First-principles data

crystal, symmetry, system, functional, result
I2 Rb1 Tl1, R-3m, "(10-10) facet, 7.2 Å thick film", HSE06, theoretical VBM–CBM gap 3.25 eV
CaCu2Au2Al8, C2/m, -, MACE-MPA-0 (machine-learned potential), E_f -0.30 eV per atom
In1 Mg1 Zn1, P-6m2, "(11-20) facet, 9.3 Å thick film", r²SCAN+SOC, work function φ 4.17 eV
barium stannate (BaSnO3), Imma, "substitutional aluminum impurity at the tin site, 1 of 6 replaced", PBEsol, substitution energy E_sub -1.25 eV